Calculated properties

fluorinated monoclinic HfO2(-111) with 18.3 × 10¹⁴ F atoms/cm², one impact of a neutral 50 eV Ar atom, 75° from the surface normal, b = 0.66 Å from F (1.8 Å above the top) and b = 1.29 Å from F (1.0 Å above the top), T_slab = 0 K, depth below the uppermost host atom, negative above | r2SCAN molecular dynamics (remark: one trajectory, not a mean) | projectile nearest-neighbour distance after 99.2 fs 3.50 Å